formula & symmetry & system & theory & remark & ionization energy [eV] & experiment \\
\hline
chromium(III) oxide chloride & - & freestanding sheet & DFT (r2SCAN) & - & 6.12 & - \\
ordered In$_{0.5}$Ga$_{0.5}$S & P$\bar{3}$m1, no. 164 & freestanding sheet, number of layers: 2 & PBE+D3(BJ) & doubtful & 6.34 & - \\
C3 Si5 & - & freestanding sheet & hybrid DFT (HSE06) & - & 5.12 & - \\
ordered BiSbS$_{1.5}$Te$_{1.5}$ & - & freestanding sheet & optB88-vdW & doubtful & 6.27 & - \\
gallium monoarsenide & - & (10$\bar{1}$0) slab, thickness: approx. 10 Å & DFT (PBE) & - & 4.89 & - \\
Si5 Sn1(11$\bar{2}$0) surface & P3m1, no. 156 & H-passivated thin film, t = 4.0 Å & hybrid DFT (HSE06) & - & 5.52 & - \\
lanthanum orthotantalate(010) surface & Cmc2$_1$, no. 36 & 14.7-Å-thick slab & DFT (PBE) & - & 6.08 & - \\
wurtzite Si$_{0.5}$Ge$_{0.5}$(10$\bar{1}$0) surface & P6$_3$mc, no. 186 & H-passivated thin film, t = 10.2 Å & HSE06@PBE & - & 4.77 & - \\
ordered GaTe$_{0.25}$Se$_{0.25}$S$_{0.5}$ & - & freestanding sheet & vdW-DF & doubtful & 5.51 & - \\
Co1 F4 Li1(010) surface & P2$_1$/c, no. 14 & 4.8-Å-thick slab & r2SCAN+rVV10 & not the ground state & 8.25 & - \\
boron monoarsenide & P6$_3$/mmc, no. 194 & freestanding sheet, number of layers: 2 & DFT (PBE) & - & 4.85 & - \\
ordered InSe$_{0.5}$S$_{0.5}$ & P3m1, no. 156 & freestanding sheet, 1 layer thick & DFT-LDA & doubtful & 6.62 & - \\
alpha-cristobalite silicon(IV) oxide(100) surface & P4$_1$2$_1$2, no. 92 & 7.5-Å-thick slab & hybrid DFT (HSE06) & - & 9.37 & SiO2 (amorphous): ionisation energy = 9.4 eV \\
o-hafnium dioxide(100) surface & Pca2$_1$, no. 29 & 10.4-Å-thick slab & revPBE & doubtful: the cells may differ in a second way, such as a distortion that only some of them made, so their differences needn't come from the stated change & 7.04 & - \\
Ag1 As2 Cu1 S2(100) surface & Pmn2$_1$, no. 31 & 7.8-Å-thick slab & DFT (PBE) & - & 5.07 & - \\
PbSnS2 & Amm2 & sheet, 1 layer & rVV10 & doubtful & 4.19 & - \\
TiCrBr2Cl4 & - & sheet & DFT (PBEsol) & - & 5.06 & - \\
gallium(III) antimonide & - & (110) slab, around 13 angstroms thick, outermost antimony swapped out for arsenic & HSE06@PBE & - & 4.85 & - \\
Nb1 Re1 S4 & - & Ta-on-Nb substitution ($\mathrm{Ta_{Nb}}$) in a sheet, x_Ta = 25% & SCAN & - & 5.97 & - \\
Ni1 O4 Pt1 & P2/m, no. 10 & freestanding sheet, 1 layer thick & rev-vdW-DF2 & - & 7.59 & - \\
ordered Mg$_{0.5}$Zn$_{0.5}$O(010) surface & Cm, no. 8 & 8.3-Å-thick slab & optB88-vdW & - & 5.73 & - \\
wurtzite cadmium(II) telluride(11$\bar{2}$0) surface & P6$_3$mc, no. 186 & 6.9-Å-thick slab & PBE0@PBE & - & 6.30 & CdTe (phase not stated): ionisation energy = 5.78 eV (photothreshold) \\
Hg2STe & R3m & (11-20) surface, 8.7 Å film & DFT-LDA & - & 5.30 & - \\
AgGaSSe & Cc & (010) surface, 4.1 Å film & DFT (PBEsol) & - & 6.12 & - \\
ordered W$_{0.5}$Mo$_{0.5}$O$_3$ & Pmn2$_1$, no. 31 & freestanding sheet, 1 layer thick & DFT-LDA & doubtful & 8.86 & - \\
c-elemental silicon(111) surface & - & H-passivated thin film, t = 12.6 Å & DFT (PBE) & - & 4.82 & - \\
Ge4 H1 & - & freestanding sheet, Br substitution at the outermost H sites & rSCAN & - & 5.74 & - \\
S1 Sb2 Se1 Te1(010) surface & P2$_1$/m, no. 11 & 8.1-Å-thick slab & DFT (PBEsol) & - & 4.98 & - \\
lithium metaniobate & - & (0001) slab, around 9 angstroms thick, outermost lithium swapped out for hydrogen & DFT (PBE) & - & 7.86 & - \\
beta-NaFeO2-type lithium gallium disulfide(100) surface & - & 6.5-Å-thick slab & PBE0@PBE & - & 7.12 & - \\
ordered AlP$_{0.2}$As$_{0.8}$(11$\bar{2}$0) surface & R3m, no. 160 & 8.0-Å-thick slab & WC & - & 5.43 & - \\
zinc-blende aluminum monophosphide(110) surface & - & 3.8-Å-thick slab & DFT (PBE) & - & 6.04 & - \\